Calculated properties

Q: What does r2SCAN give for Ni3ScSi2 (P6/mmm)?
A: The bulk modulus is 177 GPa.

Q: What does r2SCAN give for IrYGe2 (Immm)?
A: The bulk modulus is 134 GPa.

Q: What does r²SCAN+rVV10 give for BaSeF (C2/m)?
A: The bulk modulus is 47 GPa.

Q: What does r2SCAN give for rock salt rubidium iodide?
A: The bulk modulus is 11 GPa.
In the lab, RbI (Fm-3m) shows a bulk modulus of 10.5 GPa (NaCl structure, 298 K, adiabatic).

Task: estimate the r2SCAN result for Th3B2C3 (P2/m).
Answer: bulk modulus 126 GPa

Q: What does r2SCAN give for Al3Mg9Ca (C2/m)?
A: The bulk modulus is 46 GPa.

Task: estimate the r2SCAN result for CoZr5 (Cmcm).
Answer: bulk modulus 102 GPa

Q: What does r2SCAN give for Co3FeNb2 (P63/mmc)?
A: The bulk modulus is 185 GPa.

Task: estimate the r2SCAN result for Sc3Te (Cmcm).
Answer: bulk modulus 69 GPa

Q: What does PBEsol give for B20 RuGe?
A: The bulk modulus is 197 GPa.

Task: estimate the r2SCAN result for Ti8N5 (R-3m).
Answer: bulk modulus 212 GPa

Task: estimate the r²SCAN+rVV10 result for Na4KCl5 (R-3m).
Answer: bulk modulus 27 GPa